First-principles data

compound  symmetry  theory  result
ZrAsTe  Immm  r²SCAN  interband ε2 (0.5 eV) 25; interband ε2 (0.75 eV) 20; interband ε2 (1 eV) 16; interband ε2 (1.25 eV) 19; interband ε2 (1.5 eV) 16; interband ε2 (2 eV) 12
ZrAsSe  P4/nmm, #129  r²SCAN  electrons per atom (filled shells, Zr 4d) 2.9; electrons per atom (filled shells, As 4s) 1.6; band centre from the Fermi level (filled shells, As 4s) -11.81 eV; electrons per atom (filled shells, As 4p) 3.4; band centre from the Fermi level (filled shells, As 4p) -4.53 eV; electrons per atom (filled shells, Se 4p) 4.6